- intermetallic TiAl in P4/mmm, randomly distributed Al vacancies, 11.8 per 100 lattice sites, or 24% of the Al sites: PBEsol (remark: the lattice partly rebuilt itself on relaxing; a cell changed shape, which a film might not allow) typical nearest-neighbor distance d(Al–Al) 2.69 Å, typical nearest-neighbor distance from Al to Ti 2.68 Å, typical nearest-neighbor distance d(Ti–Ti) 2.70 Å
- Al/Co-terminated CoAl(110): AlH2(N(CH3)2)* -> AlH2* + N(CH3)2*: harmonic transition-state theory on RPBE//rev-vdW-DF2 base-10 logarithm of the forward reaction rate constant in s⁻¹ at 200 °C -5.0, base-10 logarithm of the forward reaction rate constant in s⁻¹ at 300 °C -2.2, base-10 logarithm of the forward reaction rate constant in s⁻¹ at 400 °C -0.3, log10 of the reverse rate coefficient in s⁻¹ per surface site at 300 °C, for unit coverages of the reacting species 9.7, log10 of the reaction probability per gas-surface collision at 300 °C 0.0
- a-InGaZnO (In:Ga:Zn = 1:1:2), Ga atom (bonded to 4 O; 3.77 Å from the defect) at an O vacancy (charge +2; the missing O was bonded to 1 In and 3 Zn; nearest metals Zn at 2.0 Å, Zn at 2.0 Å, Zn at 2.3 Å, In at 2.4 Å and In at 3.3 Å): r2SCAN (remark: not checked against measurements; a learned potential made the glass; includes a lasting rearrangement of the glass; without the cell's charged background, about 0.2 eV higher per unit of positive charge; with the core hole its sign may differ) Ga 1s XPS binding energy shift (initial-state approximation) referenced to the mean of all Ga sites in the defect-free film 0.04 eV, initial-state Ga 1s core-level binding energy shift relative to the same atom in the defect-free structure 0.05 eV
- amorphous SiO2 with an areal OH density of 4.1 groups/nm², reaction O-H* + SiH4 → O-SiH3* + H2 (first ligand exchange), 1.45 nm² cell: ωB97M-V//r²SCAN+rVV10 with a CCSD(T) cluster correction (remark: not checked against measurements; one patch of a glass that a learned potential made) ΔE_ads before reaction (negative if bound) -0.36 eV, energy of reaction between isolated reactants and isolated products -0.88 eV, ΔE_rxn from the separated reactants to the adsorbed products, prior to desorption -0.91 eV, desorption energy of the gaseous product 0.04 eV
- e + CH3CHF → H + CH3CF+ + 2e (dissociative ionization, gas phase), parent molecule: 1-fluoroethyl radical: ωB97M-V//ωB97X-D3(BJ) (remark: not checked against measurements) thermodynamic threshold energy at 0 K 12.63 eV
- polar orthorhombic (Pca21) ZrO2 with Y on 6.25% of the cation sites and compensating vacancies on 1.56% of the O sites, stress-free, one quasi-random Zr30Y2O63 cell, lowest unconstrained path found for polarization reversal in 32 formula units: PBEsol (remark: not checked against measurements) polarization switching barrier 26.8 meV per formula unit
- interstitial O near the interface of amorphous Al2O3 on amorphous InGaZn4O7, 1.4 Å into the amorphous Al2O3 from interface 2, bonded to 2 Al + 1 In at charge +1, bonded to 2 Al + 1 In at charge -2, Fermi level at the VBM of amorphous InGaZn4O7, against O2 molecules: r2SCAN (remark: one site in one model; the defect moves or rebonds away from this site; not checked against measurements) E_f (q = 0) 1.06 eV
- elementary step cyclo[C(CC)CCHCHCHCH]* + O* -> cyclo[C(CC)CCCHCHCH]* + OH* on the Ru(10-15) surface: harmonic transition-state theory on r²SCAN+rVV10//rev-vdW-DF2 (remark: the same calculation in rev-vdW-DF2 missed its lab check on barriers) log10 of the forward rate constant in s⁻¹ at 200 °C, per site at unit coverages -5.6, log10 of the forward rate constant in s⁻¹ at 300 °C, per site at unit coverages -2.3, log10 of the forward rate constant in s⁻¹ at 400 °C, per site at unit coverages 0.0, log10 of the reverse rate coefficient in s⁻¹ per surface site at 300 °C, for unit coverages of the reacting species 0.8
- a-InGaZnO (In:Ga:Zn = 5:1:6), 30 In atoms, defect-free, quenched sample 4: LAK on r²SCAN geometries (remark: such values missed their lab check, which had only other elements; a learned potential made the glass) average magnitude of the ¹¹⁵In quadrupole coupling constant C_Q over all In atoms 181 MHz, ¹¹⁵In QCC C_Q (mean magnitude over the 3 atoms with an oxygen coordination number of 4) 198 MHz, ¹¹⁵In QCC C_Q (mean magnitude over the 12 atoms with an oxygen coordination number of 5) 181 MHz, ¹¹⁵In QCC C_Q (mean magnitude over the 15 atoms with an oxygen coordination number of 6) 178 MHz
- interstitial H in amorphous InGaZnO4 (cooled at 3 K/ps), mean over 5 sites with 2 In + 1 Zn around the hydroxyl's O, Fermi level at the conduction band minimum, against ½H2: HSE06 (remark: a learned potential made the glass; not checked against measurements) E_f (q = +1) -0.59 eV
- Mo(110), with half a layer of O in threefold hollows (2×1), C atom (bonded to 3 H and C; one of 2 alike) of intact adsorbed acetone, coverage 0.89 per nm²: RPBE ΔSCF on r²SCAN+rVV10 geometries (remark: not checked against measurements) core-level C 1s binding-energy shift (relative to C bonded to 3 H and C in gaseous acetone, after adding the adsorbate-free surface's work function) -0.83 eV
- CO* dissociation to C* and O* on the Al/Sc termination of Al3Sc(111): optB88-vdW//rev-vdW-DF2 (remark: the same calculation in rev-vdW-DF2 missed its lab check; no saddle, as the path falls straight to the products) E_a along the proposed path (from the adsorbed reactant) 0.38 eV, barrier along the proposed path, relative to the gas-phase reactant -0.79 eV
- Ga2O3 (amorphous), Ga atom (bonded to 5 O at 1.87 to 2.12 Å), defect-free, quenched sample 2: r2SCAN (remark: such values missed their lab check; a learned potential made the glass) gallium-71 quadrupolar coupling C_Q -18.2 MHz, EFG asymmetry parameter η 0.53
- third transition state in the aqueous cleavage of the Si-Si bond of Si(OH)F-Si on an edge of a ten-atom cage cut from silicon and capped with H, as on a (100) face (a cluster model of silicon) by HF2⁻, 3 further explicit waters, etchant at 1 mol/L, associative path; at this point: H transfer: B3LYP-D4/C-PCM Si–Si_LG distance (LG: leaving group) 4.131 Å, imaginary frequency (absolute value) 593 cm-1
- β-Ga2O3 (C2/m) with substitutional Tl_Ga at a concentration of 1.6×10²¹ cm⁻³ (4.17% of Ga sites), periodic array of neutral dopants, site beside 6 O, at the undoped r2SCAN lattice, a competing form, moved to the site beside 4 O, site symmetry m: r2SCAN (remark: not checked against measurements) energy relative to the preferred form with site symmetry m 0.31 eV, interatomic distance from Tl averaged over its first nearest neighbors (1NN) 2.068 Å, shortest bond length around Tl 2.037 Å, largest distance from Tl to a nearest neighbor 2.086 Å, Tl displacement from the substitutional site 0.05 Å
- tetragonal (P42/nmc) HfO2 co-doped with 6.25 at.% Al and 6.25 at.% V (cation basis), stress-free, one quasi-random Hf28Al2V2O64 cell: LDA (remark: not checked against measurements; the tetragonal cell is distorted, and is tetragonal only on average) smallest pseudocubic lattice constant 4.985 Å, pseudocubic lattice parameter b_pc, with a_pc ≤ b_pc ≤ c_pc 5.007 Å, longest pseudocubic lattice constant 5.119 Å
- In2O3 (amorphous), In atom (bonded to 5 O; 3.90 Å from the defect) at an O vacancy (charge +2; the missing O was bonded to 3 In; nearest metals In at 2.4 Å, In at 2.6 Å, In at 2.8 Å, In at 3.8 Å and In at 3.9 Å): r2SCAN (remark: such values missed their lab check, which had only other elements; a learned potential made the glass) ¹¹⁵In quadrupole coupling C_Q (eQV_zz/h) -299 MHz, EFG asymmetry parameter η 0.34
- tungsten carbide WC in P-6m2, freestanding 0.87-nm-diameter nanowire oriented along the [0001] direction, 16 atoms per repeat, as W8C8: PBEsol on rescaled r²SCAN geometries N(E_F) 0.640 states/(eV atom)
- perovskite SrTiO3:Y,F (1 Y_Ti + 1 F_O per 4 f.u.), lowest arrangement found, stress-free, space group P1, pseudocubic axes a ≤ b ≤ c: LDA (remark: not checked against measurements) lattice parameter a 3.900 Å, b-axis lattice constant 3.950 Å, c lattice parameter 4.002 Å, V_cell/Z 61.64 Å^3, average inter-octahedral bond angle at the shared anions 161.5 °, largest departure of a unit-cell angle from 90° 0.5 °
- gas-phase dissociative electron attachment e⁻ + IrCp(chd) → IrCp⁻ + chd, chd: 1,3-cyclohexadiene: PBE0-D3(BJ)//ωB97X-D3(BJ) (remark: not checked against measurements) thermodynamic threshold energy at 0 K 3.80 eV
- ferroelectric LiNbO3 in R3c, Mo at the Nb position, with the pure elements as reservoirs: rev-vdW-DF2 with HSE06 band edges (remark: not checked against measurements) formation energy ΔE_f with the Fermi level at the center of the bandgap 2.04 eV, most stable charge state with the Fermi level at midgap 1 e
- amorphous Si3N4 film surface with NH2 and NH site densities of 4.3 and 4.3 nm⁻², respectively, reaction N-H* + Ti(NMe2)4 → N-Ti(NMe2)3* + HNMe2 (Ti(NMe2)4 = tetrakis(dimethylamido)titanium) at a full inhibitor layer of acetic acid (bound by AcOH + NH2* → C2H3O2* + NH3; 4.3 per nm²), less one molecule per cell,, 1.16 nm² cell: HSE06-D3(BJ)//r²SCAN+rVV10 (remark: not checked against measurements; from a constrained structure, not a true saddle; its edge-sharing tetrahedra may be unusually reactive; one patch of a glass that a learned potential made; the slab has a lower form) E_TS relative to the separated reactants 0.20 eV, activation barrier relative to the adsorbed state 1.08 eV, change in transition-state energy due to the inhibitor (inhibited − uninhibited, most favorable site on each) 0.68 eV
- P substituting for Al at the coincidence interface of NiAl(110) with Ta-terminated WC-type TaN(0001), one solute atom per 1.51 nm², matched at 13:20 surface cells, rotated by 16.1°, TaN strained by 1.5% and -0.6%: r2SCAN (remark: not checked against measurements; an idealized interface, with no sites tried inside the TaN) minimum segregation energy over all sites, relative to a substitutional site in bulk NiAl (negative if bound) -1.70 eV
- amorphous indium-gallium oxide (1:2 In:Ga), Ga atom (bonded to 6 O; to 5 O without the defect; 3.55 Å from the defect) at an O vacancy (charge +2; the missing O was bonded to 1 In and 2 Ga; nearest metals In at 1.9 Å, Ga at 2.0 Å, Ga at 2.1 Å, In at 3.3 Å and In at 3.4 Å): LAK on r²SCAN geometries (remark: such values missed their lab check; a learned potential made the glass; includes a lasting rearrangement of the glass) gallium-71 quadrupolar coupling C_Q -7.9 MHz